Calculated properties

Q: What does r2SCAN meta-GGA give for AlLa₂N₅W (Cc)?
A: The energy of formation is -1.30 eV/atom.

Q: What does r2SCAN meta-GGA give for CO₃Sr (P6̄2c)?
A: The energy of formation is -2.36 eV/atom.
In experiments on CO3Sr (strontianite, Pnma), the formation enthalpy is -1218 kJ/mol (298 K).

Task: estimate the r2SCAN meta-GGA result for AlB₂Fe₂Mn₂Rh₂ (Cmmm).
Answer: energy of formation -0.50 eV/atom

Q: What does r2SCAN meta-GGA give for Cu₂HfNb (P1̄)?
A: The energy of formation is -0.08 eV/atom.

Q: What does r2SCAN+U give for Co₂MgO₃ (C2/m)?
A: The energy of formation is -1.76 eV/atom.

Task: estimate the r2SCAN meta-GGA result for Nb₆Si (C2/m).
Answer: energy of formation -0.22 eV/atom

Task: estimate the DFT (PBEsol) result for OTi₄ (Cmce).
Answer: energy of formation -1.18 eV/atom

Task: estimate the r2SCAN meta-GGA result for CuIrO₂ (P6₃/mmc).
Answer: energy of formation -0.56 eV/atom

Q: What does r2SCAN meta-GGA give for CoMo₂NiPt₃ (P2₁/m)?
A: The energy of formation is -0.21 eV/atom.

Task: estimate the r2SCAN meta-GGA result for ordered Sn₀.₅Ge₀.₅P₂ (Pbam).
Answer: energy of formation 0.05 eV/atom

Task: estimate the r2SCAN meta-GGA result for ordered NiGa₀.₅Al₁.₅As (R3m) (spin-paired calculation).
Answer: energy of formation -0.29 eV/atom

Task: estimate the r2SCAN meta-GGA result for Cr2C (P-3m1).
Answer: energy of formation 0.08 eV/atom

Q: What does r2SCAN meta-GGA give for Ba₅GeN₂ (Pmmn) (spin-paired calculation)?
A: The energy of formation is -0.57 eV/atom.

Q: What does r2SCAN meta-GGA give for IrO₅Ru₂ (Pmn2₁)?
A: The energy of formation is -1.01 eV/atom.

Task: estimate the r2SCAN meta-GGA result for Co₂LuTl (Pmma).
Answer: energy of formation -0.14 eV/atom

Q: What does r2SCAN meta-GGA give for Si₃W₄ (P4/nmm)?
A: The energy of formation is -0.20 eV/atom.